According to MACE-MPA-0 (machine-learned potential), Ti2Ni2AlBi (I-42d, tetragonal) has an elastic constant C44 of 50.59 GPa, a Poisson's ratio (Hill average) of 0.297, a longitudinal speed of sound in a polycrystal of 4.947 km/s, a transverse speed of sound in a polycrystal of 2.659 km/s and an elastic Debye temperature of 342.0 K. At the MEAM (force field) level, Co5Ni (P-62m) shows an elastic constant C44 of 77.83 GPa, a Poisson's ratio (Hill average) of 0.312, a longitudinal speed of sound in a polycrystal of 5.975 km/s, a transverse speed of sound in a polycrystal of 3.120 km/s and an elastic Debye temperature of 466.8 K. According to PET-OMat-S (machine-learned potential), Ba2IrGaN (P4/mmm) has an elastic constant C44 of 21.72 GPa and a Poisson's ratio (Hill average) of 0.326. According to PET-MAD-S 1.6 (machine-learned potential), Ag4Zn4InGa3 (P3m1) has an elastic constant C44 of 17.18 GPa, a highest zone-centre vibration of the computed cell of 188.7 cm⁻¹, a Poisson's ratio (Hill average) of 0.426, a longitudinal speed of sound in a polycrystal of 3.255 km/s, a transverse speed of sound in a polycrystal of 1.171 km/s and an elastic Debye temperature of 154.4 K. According to MEAM (force field), MnFe4 (I4/mmm, tetragonal) has an elastic constant C44 of 110.9 GPa, a Poisson's ratio (Hill average) of 0.290, a longitudinal speed of sound in a polycrystal of 5.866 km/s, a transverse speed of sound in a polycrystal of 3.192 km/s and an elastic Debye temperature of 465.2 K. At the PBEsol level, SrCa2Pd2 (P4/mbm, tetragonal) shows an elastic constant C44 of 24.67 GPa, a Poisson's ratio (Hill average) of 0.309, a longitudinal speed of sound in a polycrystal of 3.697 km/s, a transverse speed of sound in a polycrystal of 1.943 km/s and an elastic Debye temperature of 219.2 K. At the SevenNet-0 (machine-learned potential) level, Hf2CrSi2 (P4/mbm, tetragonal) (remark: doubtful: the cell is unstable against strain in DFT) shows an elastic constant C44 of 77.10 GPa, a Poisson's ratio (Hill average) of 0.342, a longitudinal speed of sound in a polycrystal of 4.908 km/s, a transverse speed of sound in a polycrystal of 2.404 km/s and an elastic Debye temperature of 318.2 K. At the MACE-MPA-0 (machine-learned potential) level, HfZr4Zn5 (P4/mmm) shows an elastic constant C44 of 80.08 GPa, a Poisson's ratio (Hill average) of 0.302, a longitudinal speed of sound in a polycrystal of 4.653 km/s, a transverse speed of sound in a polycrystal of 2.479 km/s and an elastic Debye temperature of 312.2 K. At the MACE-MPA-0 (machine-learned potential) level, Ba4AlIn3Sn4H4 (P3m1, trigonal) shows an elastic constant C44 of 29.32 GPa, a highest zone-centre vibration of the computed cell of 1280 cm⁻¹, an energy of mixing from BaInSnH and BaAlSnH in the P3m1 structure of -2.582 meV/atom, a Poisson's ratio (Hill average) of 0.223, a longitudinal speed of sound in a polycrystal of 3.462 km/s and a transverse speed of sound in a polycrystal of 2.068 km/s. At the PET-OMat-S (machine-learned potential) level, VRuTe3 (R-3, rhombohedral) shows an elastic constant C44 of 51.08 GPa, a highest zone-centre vibration of the computed cell of 206.0 cm⁻¹, a Poisson's ratio (Hill average) of 0.294, a longitudinal speed of sound in a polycrystal of 3.666 km/s, a transverse speed of sound in a polycrystal of 1.982 km/s and an elastic Debye temperature of 230.1 K. According to PET-OMAD-S (machine-learned potential), KNaSrCaBr6 (R3) has an elastic constant C44 of 8.99 GPa, a highest zone-centre vibration of the computed cell of 186.6 cm⁻¹, an energy of mixing from KNaSr2Br6 and KNaCa2Br6 in the R3 structure of 2.453 meV/atom, a Poisson's ratio (Hill average) of 0.351, a longitudinal speed of sound in a polycrystal of 2.972 km/s and a transverse speed of sound in a polycrystal of 1.425 km/s. According to SevenNet-0+D3(BJ) (machine-learned potential), LaTlI (P-3m1) has an elastic constant C44 of 11.91 GPa and a Poisson's ratio (Hill average) of 0.361.